YPd6Sn [#225] / r2SCAN / formation energy per atom -0.68 eV/atom
double perovskite Ca2AlNbO6 / r2SCAN / formation energy per atom -3.29 eV/atom
MgSc4In5Te10 [#12] / r2SCAN+rVV10 / formation energy per atom -0.92 eV/atom
CsPd2Rh2O8 [#12] / r2SCAN / formation energy per atom -0.89 eV/atom
BiSnSe3 [#11] / r2SCAN+rVV10 / formation energy per atom -0.40 eV/atom
Cu16AuB15S32 [#81] / r2SCANh / formation energy per atom -0.43 eV/atom
CoIr4 [#87] / r2SCAN / formation energy per atom 0.01 eV/atom
ZnH(OH) [P3m1] / r2SCAN+rVV10 / formation energy per atom -0.74 eV/atom
Hf3Ir4Si4 [Immm] / LDA / formation energy per atom -0.99 eV/atom
MgSnP2 [Pna21] / r2SCAN / formation energy per atom -0.41 eV/atom
CaPbMgI6 [#149] / r2SCAN+rVV10 / formation energy per atom -1.26 eV/atom
HfZrTiSi4SbSe [#38] / r2SCAN / formation energy per atom -0.76 eV/atom
Cu5Zn4Si [#139] / r2SCAN / formation energy per atom -0.04 eV/atom
CuZn6AlTe2S6 [Cm] / r2SCAN / formation energy per atom -0.81 eV/atom
LiC4 [#166] / r2SCAN+rVV10 / formation energy per atom 0.08 eV/atom
Ba31ScO31N [#99] / r2SCAN0 / formation energy per atom -2.70 eV/atom